Simulation summary

formula, symmetry, system, theory, remark, surface energy [J/m²]
AuCu3-type Pt₃Y(111) surface, -, -, r2SCAN, -, 1.71
Ca6ZrS8, Fm-3m, (311) surface, r2SCAN, -, 0.89
Hf₂Zn₃(010) surface, Cmcm, -, r2SCAN, -, 1.79
O₁₅Sr₅Ti₄Zr(01-12) surface, R-3m, -, r2SCAN+rVV10, -, 1.38
CoTa₂(001) surface, I4/mcm, spin polarization neglected, r2SCAN, -, 3.01
BeNi₃Sc₂(10-11) surface, P6₃/mmc, spin polarization neglected, r2SCAN, -, 1.94
CdK₄P₂(10-11) surface, R-3m, -, r2SCAN, -, 0.21
In3GaTe4, I-42m, (100) surface, r2SCAN+rVV10, -, 0.30
Rb₂Te₃(001) surface, Pnma, -, r2SCAN+rVV10, -, 0.26
D019 InTi₃(10-10) surface, P6₃/mmc, -, r2SCAN+rVV10, -, 1.90
ZrAgZn, P63/mmc, (10-10) surface, r2SCAN, -, 1.79
NbNi₂Sn₂Y(11-20) surface, R3m, spin polarization neglected, r2SCAN, -, 1.79
Be4Te3Se, P-43m, (210) surface, r2SCAN+rVV10, -, 0.92
CuCd2GaTe4, I-42m, (001) surface, r2SCAN+rVV10, -, 0.54
Cu₃InTe₄(111) surface, P-4m2, -, r2SCAN+rVV10, -, 0.48
MgZnPtO4, P4122, (100) surface, r2SCAN, may be polar, 1.88
dysprosium aluminate(100) surface, Pnma, -, r2SCAN, -, 1.74
La₃O₆Tb(11-23) surface, R-3, -, r2SCAN, -, 1.03
TmLu2Fe9, R-3m, (0001) surface, r2SCAN, -, 1.93
copper(I) tetracyanoborate(221) surface, P-43m, -, r2SCAN, perhaps lowered by a distortion, 0.36
YCu2Ge2, I4/mmm, (112) surface, r2SCAN+rVV10, -, 1.51
ScAuSi, P-6m2, (20-23) surface, r2SCAN, -, 1.51
Li2MgSi, P-43m, (211) surface, r2SCAN, may be polar, 0.92
polar orthorhombic hafnia(210) surface, Pca2₁, -, r2SCAN, -, 1.57